| Compound | Symmetry | Method | Phonon-limited electrical resistivity at 77 K from the Ziman formula [μΩ-cm] |
|---|---|---|---|
| HfSn<sub>2</sub> | P6<sub>2</sub>22 | the Boltzmann equation for a metal (r²SCAN, scaled by Ziman's formula, with PBEsol's spin-orbit correction) | 4.01 |
| HfAu | P4/nmm | the Boltzmann equation for a metal (r²SCAN, scaled by Ziman's formula, with PBEsol's spin-orbit correction) | 3.60 |